Computed values

HSE06 on r²SCAN geometries run on amorphous InGaZnO4 of low density (5.24 g/cm³), O atom (bonded to 1 In and 2 Ga; to 1 In, 1 Ga and 1 Zn without the defect; 2.55 Å from the defect) at an O vacancy holding one H (charge -1; as H on metal; the missing O was bonded to 1 In, 1 Ga and 1 Zn; nearest metals Zn at 1.5 Å, Ga at 1.9 Å, In at 2.2 Å, Zn at 2.7 Å and In at 3.1 Å) (remark: such values missed their lab check; a learned potential made the glass; metals trap two of the electrons, and in HSE06 such forms are almost never as stable as charge +1) finished: ¹⁷O quadrupole coupling constant (C_Q) = 5.48 MHz